## tetragonal iron disilicide (space group I4/mmm)
r²SCAN results
remark: doubtful: the cell is unstable against strain in DFT
VRH shear modulus G: 80.74 GPa
Young's modulus E in the Hill approximation: 206.4 GPa
Poisson's ratio (Voigt–Reuss–Hill average): 0.278
longitudinal wave velocity of the polycrystalline aggregate: 7.120 km s⁻¹
polycrystalline shear wave velocity: 3.948 km s⁻¹
θ$_D$ from elastic constants: 572.4 K
experimental value: FeSi2 (Cmce): Young's modulus = 205 GPa, Debye temperature = 630 K (0 K, calorimetric, heat capacity)

## orthorhombic YSiNO$_2$ (space group Imma)
PBE0 results
calculated lowest direct bandgap: 4.529 eV

## alpha-krypton difluoride, at 1 GPa
r²SCAN+rVV10 results
remark: doubtful
m$_h$* (harmonic average over directions): 2.640 m_e

## triclinic C$_{18}$H$_{14}$O$_2$S$_2$ (space group P$\bar{1}$)
PET-MAD-S 1.6+D3(BJ) (machine-learned potential) results
remark: without LO-TO splitting
highest-frequency Γ mode without LO–TO splitting: 3198 cm^-1